DFT results

Ga for Si in the film (site 8, with 7 Ti and 2 Si as neighbours) at a contact of amorphous Ti0.50Si0.50 on Si, sample 15 / a tunnelling model on HSE06 + spin-orbit coupling / log₁₀[ρ_c/(Ω cm²)]: -8.62
Se for Si in the film (site 5, with 6 Ti and 2 Si as neighbours) at a contact of amorphous Ti0.50Si0.50 on Si, wide sample 4 / a tunnelling model on HSE06 + spin-orbit coupling / log₁₀[ρ_c/(Ω cm²)]: -9.22
Sb-on-Si defect in atomic layer 3 (site 1, next to 4 Si atoms) of the Si/amorphous Ni₀.₅₀Si₀.₅₀ junction, sample 1 / a tunnelling model on HSE06 (our DFT code, unrelaxed) / log₁₀[ρ_c/(Ω cm²)]: -9.41
As-doped a-Ti₀.₃₃(Si,Ge)0.67/Si₀.₅Ge₀.₅ contact sample 4 (dopant on Si site 1, plane 4, coordination: 1 Ge + 3 Si) / a tunnelling model on HSE06 + spin-orbit coupling / log₁₀[ρ_c/(Ω cm²)]: -9.43
P-for-Si substitution in layer 3 of wide a-Ti₀.₅₀(Si,Ge)0.50/Si₀.₅Ge₀.₅ interface sample 10 (site 1, NN: 1 Ge + 3 Si) / a tunnelling model on HSE06 (VASP, unrelaxed) / log₁₀[ρ_c/(Ω cm²)]: -9.06
Si/amorphous Zr₀.₅₀Si₀.₅₀ interface (sample 3) with C in place of Si at site 3 of layer 1 (neighboring atoms: 2 Zr and 4 Si) / a tunnelling model on r2SCAN (VASP, relaxed) / log₁₀[ρ_c/(Ω cm²)]: -9.19
C in a void of the film (site 1, with 1 Ti as neighbours) at a contact of amorphous Ti0.50(Si,Ge)0.50 on Si0.5Ge0.5, wide sample 9 / a tunnelling model on r2SCAN (VASP, relaxed) / log₁₀[ρ_c/(Ω cm²)]: -8.93
Al replacing Ge in layer 2 at an amorphous Ti₀.₃₃(Si,Ge)0.67 contact to Si₀.₅Ge₀.₅ (sample 4, site 4, nearest neighbours: 1 Ti, 3 Ge, 1 Si) / a tunnelling model on HSE06 (VASP, unrelaxed) / log₁₀[ρ_c/(Ω cm²)]: -9.00
Se for Ge in plane 5 (site 3, with 1 Ge and 3 Si as neighbours) at a contact of amorphous Ti0.33(Si,Ge)0.67 on Si0.5Ge0.5, sample 4 / a tunnelling model on r2SCAN (VASP, relaxed) / log₁₀[ρ_c/(Ω cm²)]: -9.41
Sb-on-Si defect in atomic layer 2 (site 1, next to 4 Si atoms) of the Si/amorphous Co₀.₅₀Si₀.₅₀ junction, sample 2 / a tunnelling model on r2SCAN (VASP, relaxed) / log₁₀[ρ_c/(Ω cm²)]: -9.23
Ga-doped a-Ti₀.₅₀(Si,Ge)0.50/Si₀.₅Ge₀.₅ contact sample 3 (dopant on Si site 2, plane 2, coordination: 2 Ge + 2 Si) / a tunnelling model on r2SCAN (VASP, relaxed) / log₁₀[ρ_c/(Ω cm²)]: -9.16
B-on-Si defect in atomic layer 3 (site 1, next to 4 Si atoms) of the Si/amorphous Ni₀.₅₀Si₀.₅₀ junction, sample 1 / a tunnelling model on HSE06 (our DFT code, unrelaxed) / log₁₀[ρ_c/(Ω cm²)]: -9.24